Computed values

* SrSF (space group C2/m): HSE06 wavenumber of the lowest-lying optical phonon at the Brillouin zone centre (negative if imaginary) 90.37 1/cm
* MgCuZn$_{2}$Se$_{4}$ (space group I$\bar{4}$2m): PBEsol bulk modulus 62 GPa
* Ba2PtCu (space group Amm2): HSE06 electronic DOS in a window of about ±0.2 eV centered on the Fermi energy 0.564 states/eV per atom, average band velocity magnitude at E$_{F}$ 4.810 10⁵ m/s
* CaHfPt$_{2}$ (space group P4/mmm): HSE06 wavenumber of the lowest-lying optical phonon at the Brillouin zone centre (negative if imaginary) 75.20 1/cm
* Ti2InB2 (space group Cmmm): r2SCAN+SOC electronic DOS in a window of about ±0.2 eV centered on the Fermi energy 0.374 states/eV per atom
* NiPtCuAl (space group Pmmm): SevenNet-l3i5 (machine-learned potential) average volume per atom 13 Å^3/atom
* K$_{3}$InCl$_{6}$ (space group R$\bar{3}$): BLYP mean electronic dielectric constant ε$_{∞}$ 2.480, directionally averaged long-wavelength refractive index 1.575, optical birefringence (extraordinary minus ordinary) 0.024
* BaAgS$_{2}$ (space group P4/mmm): HSEsol average volume per atom 25 Å^3/atom
* ordered InSb$_{0.5}$P$_{0.5}$ (space group Cm): r2SCAN formation enthalpy -0.2 eV per atom
* RuCu$_{3}$Al$_{4}$ (space group P4/mmm): MACE-MPA-0 (machine-learned potential) bulk modulus 141 GPa
* LaPdNiZn (space group R3m): SevenNet-l3i5 (machine-learned potential) average volume per atom 19 Å^3/atom
* ordered MgS$_{0.5}$Se$_{0.5}$ (space group R$\bar{3}$m): PBEsol on HSE06 bands + SOC spherically averaged electron mobility μ$_{n}$ (300 K) 139.4 cm²/Vs, μ$_{e}$,ab (300 K) 140.3 cm²/Vs, μ$_{n}$ (∥ c, T = 300 K) 137.6 cm²/Vs, direction-averaged hole drift mobility at 300 K 34.33 cm²/Vs, in-plane (ab) hole mobility at 300 K 48.50 cm²/Vs, hole mobility parallel to c at T = 300 K 6.001 cm²/Vs
* MgSO4 (space group Cmcm): r2SCAN computed minimum vertical band gap 6.732 eV
* LaAsO4 (space group I41/amd): PET-OMat-S (machine-learned potential) wavenumber of the lowest-lying optical phonon at the Brillouin zone centre (negative if imaginary) 94.97 1/cm
* NaK2TlBr4 (space group Cmmm): r2SCAN electron effective mass 0.73 m0
* Al$_{6}$P$_{5}$As (space group C222): WC computed energy band gap 1.3 eV